First-principles data

Formula & Symmetry & Case & Theory & Result \\
\hline
Mg$_{6}$YTi & P4/mmm & $\mathrm{Ti_{Y}}$[0], cell size N$_{atoms}$ = 32 & SOGGA & electronic density of states near the Fermi level (within about 0.4 eV) 0.891 states/eV per atom; spin polarization near the Fermi level 2.07 %; net spin magnetic moment per cell 5.582 Bohr magnetons; maximum site-projected spin moment 1.083 Bohr magnetons \\
(0001)-oriented Pt$_{2}$Te surface & P6$_{3}$/mmc & 17.4 Å slab & r2SCAN & specific surface energy 1.97 J/m² \\